Crystal	Symmetry	System	Functional	Result
Mg3ZnO4	Pmm2	+3% biaxial strain in the (001) plane	DFT (r2SCAN)	longest distance from Mg to its first shell of neighbours 2.173 Å; strain normal to the (001) plane -3.503 %
magnesium metasilicate post-perovskite	Cmcm, no. 63	-1% uniaxial deformation along [010]	DFT (r2SCAN)	longest distance from Mg to its first shell of neighbours 2.281 Å; mean transverse strain 0.131 %
BaMg₂O₃	Immm, no. 71	-	DFT (r2SCAN)	longest distance from Mg to its first shell of neighbours 2.100 Å